DFT results

According to DFT (r2SCAN), TiAlLa$_{4}$LiO$_{10}$ (Cmc2$_{1}$, no. 36) has a density of 6.33 g/cm³, an energy above competing phases of 27 meV/atom and a cohesive energy of 6.67 eV/atom.
According to DFT (r2SCAN), Al$_{3}$FeCeSi (Cmcm, no. 63) (treated as non-magnetic) has a density of 4.98 g/cm³, a cohesive energy of 4.33 eV/atom and a states at Fermi level of 0.718 per eV per atom.
At the DFT (PBEsol) level, L12 PdNi$_{3}$ shows a density of 10.17 g/cm³ and a states at Fermi level of 1.67 per eV per atom.
At the DFT (r2SCAN) level, MnHfN (P21/m) shows a density of 10.92 g/cm³, an energy above competing phases of 62 meV/atom, a cohesive energy of 6.01 eV/atom and a states at Fermi level of 0.33 per eV per atom.
According to DFT (r2SCAN), Cu2HfO5 (P21) has a density of 7.49 g/cm³, an energy above competing phases of 139 meV/atom and a cohesive energy of 5.22 eV/atom.
According to r²SCAN+rVV10, LaBi3O6 (I4/mmm) has a density of 8.20 g/cm³ and a cohesive energy of 4.80 eV/atom.
According to r²SCAN+rVV10, AuSbO (P-1, no. 2) has a density of 9.69 g/cm³, an energy above competing phases of 73 meV/atom, a cohesive energy of 3.89 eV/atom and a states at Fermi level of 0.15 per eV per atom.
According to DFT (r2SCAN), La$_{2}$Sr$_{3}$As$_{4}$ (Cmc2$_{1}$, no. 36) has a density of 4.72 g/cm³, an energy above competing phases of 63 meV/atom and a cohesive energy of 4.26 eV/atom.
At the DFT (r2SCAN) level, CaSnO$_{6}$C$_{2}$ (Cmmm, no. 65) shows a density of 3.66 g/cm³, an energy above competing phases of 205 meV/atom and a cohesive energy of 5.54 eV/atom.
At the DFT (r2SCAN) level, bismuth sesquioxide (R3m, no. 160) shows a density of 6.19 g/cm³, an energy above competing phases of 326 meV/atom and a cohesive energy of 3.58 eV/atom. Measurements on Bi2O3 (P21/c) find a cohesive energy of 1735.6 kJ/mol, or 3.5977 eV per atom (298 K, standard enthalpy of atomisation). Measurements on Bi2O3 (monoclinic, P21/c) find a density of 9.04 g/cm³.
According to DFT (r2SCAN), D022 Ni$_{3}$W has a density of 12.90 g/cm³, a cohesive energy of 5.52 eV/atom and a states at Fermi level of 0.678 per eV per atom.
According to r²SCAN+rVV10, TiLaSbS$_{6}$ (P2$_{1}$/m, no. 11) has a density of 4.06 g/cm³, an energy above competing phases of 87 meV/atom and a cohesive energy of 4.62 eV/atom.